* Ni(CH2CHCH)Cp adsorbed on Al/Ni-terminated NiAl(110): rev-vdW-DF2 shortest bond from adsorbate Ni to surface Ni 2.39 angstrom, nearest surface Al distance from adsorbate Ni 2.63 angstrom, nearest surface Ni distance from adsorbate C 1.99 angstrom, nearest surface Al distance from adsorbate C 2.24 angstrom, max. Ni-C bond length (adsorbate) 2.16 angstrom, maximum C-C bond length within the adsorbate 1.46 angstrom